Calculated properties

compound & case & functional & remark & reaction energy ΔE for taking up the ligand [eV] \\
\hline
α-AlF3(01-12) at its sixfold-coordinated site & reaction AlCl* + F* + SiCl4(g) → AlCl2* + SiFCl3(g) at a top Al atom (originally bonded to 6 F), surface unit cell of 1.92 nm² & rev-vdW-DF2//r2SCAN+rVV10 & not checked against measurements; a state may be metastable & 0.39 \\